First-principles data

* 4H-CSi, Pd substitutional on Si, 4H polytype, hexagonal silicon site, q = -1, 3 unpaired spins: HSE06 (remark: its small supercell probably lowers the symmetry; from a small supercell, whose images affect the defect strongly) minimum principal value of the onsite force-constant tensor Φ_ii of the palladium atom 14.0 eV/Å², Pd self-force constant in the principal direction of intermediate stiffness 14.1 eV/Å², maximum principal value of the onsite force-constant tensor Φ_ii of the palladium atom 14.2 eV/Å²
* sapphire (Al2O3), Pd substitutional on Al, charge state +1: r²SCAN minimum principal value of the onsite force-constant tensor Φ_ii of the palladium atom 43.5 eV/Å², Pd self-force constant in the principal direction of intermediate stiffness 46.9 eV/Å², maximum principal value of the onsite force-constant tensor Φ_ii of the palladium atom 46.9 eV/Å²